Calculated properties

[one-shot HSE06 on r2SCAN+rVV10 orbitals and geometries] isolated slab with 6 metal-atom layers built from bulk P21/c HfO2 in the (-111) orientation, Hf-site In doping in the outermost metal layer, 2 In and 1 vacant O site per 44 Å² of film, uncapped (remark: the same calculation in r2SCAN+rVV10 missed its lab check): segregation energy from the film's middle (negative if favorable) = -0.921 eV per In